Simulation summary

## Ba2La3Ru3 [P63/mcm]
r2SCAN+rVV10 results
crystallographic density Dx: 7.18 g cm⁻³
formation energy ΔEcp relative to the most competing phases: 185 meV/atom
cohesion energy: 4.62 eV per atom
total density of states (TDOS) at EF: 0.59 per eV per atom

## Sc2InN [P63/mmc]
GGA-PBEsol results
crystallographic density Dx: 5.43 g cm⁻³
formation energy ΔEcp relative to the most competing phases: 29 meV/atom
total density of states (TDOS) at EF: 0.57 per eV per atom

## Zr8In2N9 [R-3m]
GGA-PBEsol results
crystallographic density Dx: 7.12 g cm⁻³
formation energy ΔEcp relative to the most competing phases: 27 meV/atom
total density of states (TDOS) at EF: 0.27 per eV per atom

## CsRbSH2Se [P21]
r2SCAN+rVV10 results
crystallographic density Dx: 3.19 g cm⁻³
formation energy ΔEcp relative to the most competing phases: 31 meV/atom
cohesion energy: 2.89 eV per atom

## anatase-type zirconium(IV) oxide
r²SCAN results
crystallographic density Dx: 4.75 g cm⁻³
formation energy ΔEcp relative to the most competing phases: 48 meV/atom
cohesion energy: 7.48 eV per atom
lab value: ZrO2 (phase not stated): density 6.1 g/cm³ (ceramic, hot isostatically pressed), cohesive energy 7.7 eV per atom (heat of atomization, solid oxide)

## MoAs2S [P-1]
HSE06+D3 results
crystallographic density Dx: 6.09 g cm⁻³
formation energy ΔEcp relative to the most competing phases: 92 meV/atom

## Ba4Ni3VP8O28 [P1]
r2SCAN+U results
crystallographic density Dx: 4.27 g cm⁻³
formation energy ΔEcp relative to the most competing phases: 12 meV/atom

## Cd10P2O4S9F4 [I-4]
r2SCAN+rVV10 results
crystallographic density Dx: 4.44 g cm⁻³
formation energy ΔEcp relative to the most competing phases: 38 meV/atom
cohesion energy: 3.57 eV per atom

## CrHf3C3 [Cm]
r²SCAN results
crystallographic density Dx: 11.06 g cm⁻³
formation energy ΔEcp relative to the most competing phases: 222 meV/atom
cohesion energy: 7.20 eV per atom
total density of states (TDOS) at EF: 0.17 per eV per atom

## Ag2Al2HTe4 [I222], no spin
r2SCAN+rVV10 results
crystallographic density Dx: 5.65 g cm⁻³
cohesion energy: 3.10 eV per atom
total density of states (TDOS) at EF: 0.19 per eV per atom

## Cu2NiO4 [C2/c]
r2SCAN+U results
crystallographic density Dx: 6.11 g cm⁻³
formation energy ΔEcp relative to the most competing phases: 75 meV/atom

## SnRu4Ge2Si [P1]
r²SCAN results
crystallographic density Dx: 9.79 g cm⁻³
formation energy ΔEcp relative to the most competing phases: 84 meV/atom
cohesion energy: 5.36 eV per atom